Al(CH3)2Cl on NiAl(110) with mixed Al/Ni termination and a dmap precoverage of 2.4 per nm², 1.64 nm² cell, dmap: 1-dimethylamino-2-propoxide by r2SCAN+rVV10//rev-vdW-DF2 (remark: the same calculation in rev-vdW-DF2 missed its lab check on clean surfaces; the layer has a lower arrangement that the search missed; the clean surface's cell may differ in width) → change in adsorption energy from the clean surface (positive if weaker) 0.49 eV
one Se atom on free-standing graphene with a divacancy whose 4 rim atoms each carry one H by HSE06-D3(BJ) on r2SCAN+rVV10 geometries (remark: r2SCAN+rVV10 missed the one such barrier measured; partly strain, at r2SCAN+rVV10's lattice constant) → energy relative to the free atom (at the transition state for passing through) 1.06 eV
a-InGaZnO4 surface at a coverage of 6.9 OH/nm², band of the O-H stretch of hydrogen-bonded OH bonded to two Zn (one mode per cell) at the reacting site before the step O-H* + O-AlCl2* → (O)2AlCl* + HCl (earlier: AlCl3 monomer binds at O-H and loses Cl as HCl), lateral cell size 1.2 nm² by DFT (PBEsol) (remark: not checked against measurements; one small patch, and a learned potential made the glass; other bonds also changed, which the equation doesn't show) → infrared intensity (per cell, field normal to the surface) 21 km/mol
first transition state in the aqueous oxidation of the Si-H bond of Si(OH)-H on an edge of a ten-atom cage cut from silicon and capped with H, as on a (100) face (a cluster model of silicon) by H2O2 with HF, 3 further explicit waters, etchant at 1 mol/L, its parts already together, multistep oxidation; at this point: Si-O forms and 2 H transfers by ωB97M-V/SMD//B3LYP-D4 → Si-H Wiberg bond order (bond to the leaving group) 0.89, intrinsic atomic orbital charge on the central Si 0.74 e, intrinsic atomic orbital charge on the leaving H -0.17 e, Si-O Wiberg bond order (forming bond) 0.42
diamond-cubic germanium (Fd-3m, no. 227), (N_Ge–V_Ge) defect complex, lowest formation energy configuration for each q by DD-r2SCAN → relaxation volume (charge -2, Fermi level at the valence band top) -33.4 Å³, relaxation volume (charge -2, Fermi level at the conduction band bottom) -48.9 Å³, slope of the formation energy with tensile biaxial strain in the (001) plane (charge -2, Fermi level at the valence band top, minimum over orientations) 177 meV/%, slope of the formation energy with tensile biaxial strain in the (001) plane (charge -2, Fermi level at the valence band top, maximum over orientations) 247 meV/%, slope of the formation energy with tensile strain under uniaxial stress along [110] (charge -2, Fermi level at the valence band top, minimum over orientations) 37 meV/%, slope of the formation energy with tensile strain under uniaxial stress along [110] (charge -2, Fermi level at the valence band top, maximum over orientations) 205 meV/%
amorphous In-Ga-Zn oxide (In:Ga:Zn = 2:3:1), Ga atom (bonded to 4 O at 1.84 to 1.92 Å) (the lower in coupling of 2 such), defect-free, quenched sample 7 by HSE06 on r2SCAN geometries (remark: such values missed their lab check; a learned potential made the glass) → quadrupole coupling C_Q of ⁷¹Ga -15.9 MHz
F at the Σ17 (530)[001] symmetric tilt grain boundary in bcc W, most stable interstitial site, one solute atom per 0.88 nm² by r2SCAN meta-GGA (remark: this method missed its lab check) → segregation energy from a substitutional site in bulk W (negative if bound) -3.06 eV
a single Nb adatom on monolayer WSe2 by rev-vdW-DF2 (remark: the same calculation in r2SCAN+rVV10 missed its lab check on barriers; a closer site of lower spin may have been missed; the adatom is metastable, as it's lower once it enters or rearranges the surface) → hopping diffusion barrier in the easiest direction 0.563 eV
otherwise clean GaSb(110), reaction SH* → S* + H* (decomposition of an adsorbed fragment; the group's H moves to a surface Sb atom that is three or more bonds from its site, and its S atom bonds to a surface Sb atom that is bonded to its site) at two bonded surface atoms (Ga-SH and Sb-H), 1.58 nm² cell by rev-vdW-DF2//r2SCAN+rVV10 (remark: not checked against measurements) → reaction energy 1.52 eV, reaction energy (to the product, at the best site found) 0.60 eV
rhenium (P6_3/mmc, no. 194), isolated 1.78 nm thick (0001) slab, at 300 K, for charge transport in the [11-20] direction in a slab of 8 atomic planes by PBEsol + non-self-consistent spin-orbit coupling on rescaled r2SCAN geometries (remark: not checked against measurements) → ballistic conductance per width (Fermi level shifted by -0.2 eV) 27.6 G₀/nm, ballistic conductance per width (Fermi level shifted by -0.1 eV) 26.2 G₀/nm, ballistic conductance per width (Fermi level shifted by +0.1 eV) 21.9 G₀/nm, ballistic conductance per width (Fermi level shifted by +0.2 eV) 21.1 G₀/nm
non-crystalline In–Ga–Zn oxide with [In]:[Ga]:[Zn] = 3:1:1, O atom (bonded to 3 In; to 4 In without the defect; 3.64 Å from the defect) at an O vacancy holding two H (charge 0; as two H on metals; the missing O was bonded to 2 In and 1 Ga; nearest metals In at 1.8 Å, Ga at 2.0 Å, In at 2.9 Å, Zn at 3.1 Å and In at 3.3 Å) by HSE06 on r2SCAN geometries (remark: such values missed their lab check; a learned potential made the glass; includes a lasting rearrangement of the glass) → quadrupole coupling C_Q of ¹⁷O 3.54 MHz
H/Ru(10-11), 1.5 H/nm², most stable site by BEEF-vdW on rescaled rev-vdW-DF2 geometries (remark: the same calculation in rev-vdW-DF2 missed its lab check on pure metals) → adsorption energy (H taken from gaseous ½ H2, negative if exothermic) -0.43 eV
non-crystalline In–Ga–Zn oxide with [In]:[Ga]:[Zn] = 1:4:1, O atom (neighbours Ga at 1.80 Å (which has 4 O), Zn at 1.91 Å (4 O), In at 2.39 Å (5 O)), pristine structure from quench run 8, 1 eV line broadening, absolute energy scale set by the measured peak of ZnO by r2SCAN with half a core hole (remark: such values missed their lab check; a learned potential made the glass) → onset of the O K-edge absorption (where the cross-section reaches 0.25 Mb) 531.75 eV, centroid of the O K-edge absorption (over 528 to 548 eV) 538.74 eV, peak energy of the O K-edge absorption (1st of 4 peaks) 533.3 eV, peak energy of the O K-edge absorption (2nd of 4 peaks) 536.1 eV, peak energy of the O K-edge absorption (3rd of 4 peaks) 537.9 eV, peak energy of the O K-edge absorption (4th of 4 peaks) 542.5 eV
cleavage of the Si–Si bond in the Si cluster model Si(SiH3)F2-SiH3 by aqueous OH⁻, extra explicit waters: 2, etchant: 1 M, mechanism: associative by LC-ωPBE-D3(BJ)/SMD//B3LYP-D4 (remark: this method missed its lab check; no saddle was found, so a constrained structure stands in for it; in ωB97M-V/SMD it lies below a neighboring minimum, so is no barrier from that side) → Gibbs energy of the first transition state relative to the separated reactants (Si-O forms, 25 °C) 36.6 kJ/mol
amorphous In-Ga oxide (In:Ga = 2:1), Ga atom (bonded to 4 O; to 5 O without the defect; 2.89 Å from the defect) at interstitial H (charge -1; as a hydroxyl; nearest metals In at 2.8 Å, In at 2.9 Å, Ga at 2.9 Å, In at 3.0 Å and In at 3.1 Å) by HSE06 on r2SCAN geometries (remark: such values missed their lab check; a learned potential made the glass; metals trap two of the electrons, and in HSE06 such forms are almost never as stable as charge +1; includes a lasting rearrangement of the glass; the sign means little, as η is near 1) → quadrupole coupling C_Q of ⁷¹Ga -11.2 MHz
isolated slab with 8 metal-atom layers built from bulk P21/c Hf0.5Zr0.5O2 in the (110) orientation, alternating Hf/Zr planes, 3 extra O in peroxide form per face per 38 Å² cell by r2SCAN+rVV10 (remark: not checked against measurements) → mean cation Bader charge in cation layer 7 (counted from the face with the higher vacuum level) 2.65 e, mean cation Bader charge in cation layer 8 (counted from the face with the higher vacuum level) 2.61 e
reaction CoCp2(g) + 4 SiH3Cl(g) → CoSi2(s) + 2 SiCl2(g) + 5 C2H2(g) + 6 H2(g) by optB88-vdW//rev-vdW-DF2 (remark: this method missed its lab check, putting depositions too far uphill) → electronic reaction energy 10.98 eV, reaction free energy with each gas at 1 bar (200 °C) 4.93 eV, reaction free energy with each gas at 1 bar (300 °C) 3.82 eV, reaction free energy with each gas at 1 bar (400 °C) 2.69 eV
the transition state of the gas-phase ligand exchange Sn(CH3)4 + SiCl(CH3)3 → Sn(CH3)3Cl + Si(CH3)4, singlet path by ωB97X-D3(BJ) → magnitude of the imaginary frequency 269 cm-1, total Hirshfeld charge on the first reactant's atoms 0.22 e
Si2H6(ads) → SiH3SiH2(ads) + H(ads) on NbSi2(10-12) (Si termination, Si precoverage 13.7 nm⁻²), simulation cell of 1.53 nm² in the surface plane by rev-vdW-DF2 (remark: this method missed its lab check on clean surfaces' barriers; the layer has a lower arrangement that the search missed; it binds differently on the clean surface) → energy of the transition state less that on the clean surface, both relative to the gas 1.13 eV
thermal ALD of MoSi2 on Mo/Si-terminated tetragonal MoSi2(110) from MoH2Cp2, then SiH4, then H2, doses: 10 Pa for 2 s then 100 Pa for 10 s then 100 Pa for 10 s, with 5 s purges by a mean-field microkinetic model on optB88-vdW//rev-vdW-DF2 (worse than guessing on published processes) (remark: this model missed its lab check; the precursor already loosens a ligand as it lands; the model has no sink for the precursor's carbon, so any that stays limits growth; no growth of MoSi2, with solid SiC favoured; that may be false, as this functional puts deposition too far uphill) → net Mo growth per cycle (400 °C) 0.00 atoms/nm², net Si growth per cycle (400 °C) 0.00 atoms/nm²
H-occupied O vacancy in amorphous In-Ta oxide with In:Ta = 5:1, averaged over sites, E_F = CBM, ½O2 and ½H2 references by HSE06 (relaxed in HSE06) (remark: a learned potential made the glass; not checked against measurements; single trapped electrons weren't searched, and may be lower in hybrids) → formation energy (charge +1) 3.28 eV
O dangling bond (backed by one Si) with added H near the interface of SiO2 on Si0.5Ge0.5(001) strained to Si, 5.5 Å into the a-SiO2 from interface 1 by r2SCAN meta-GGA (remark: one site in one model; a lower structure may be missing; the same calculation in HSE06 missed its lab check) → passivation reaction energy (negative if exothermic) exchanging atoms with H2 molecules (Fermi level at mid-gap of Si0.5Ge0.5) -1.93 eV
beta-trisilicon tetranitride, (B_Si–C_N) defect complex, N site type: 3 × Si at mean 1.73 Å, spin polarization 0 μB at q = 0 and 1 μB at q = -1 by HISS (remark: from an extrapolated curve; such barriers missed their lab check, and real ones can be far lower) → classical capture barrier from the configuration-coordinate curves (electron capture at charge 0) 0.05 eV
H interstitial near the m-ZrO2(001)/a-SiO2 interface, on the a-SiO2 side, 0.4 Å from interface 1, bonds: 1 O at charge +1, 2 Zr at charge -1 by TASK (remark: one site in one model; shallow levels aren't counted; its depth differs with its charge) → stable charge with the Fermi level at the VBM of monoclinic ZrO2 1 e, stable charge with the Fermi level at the CBM of monoclinic ZrO2 -1 e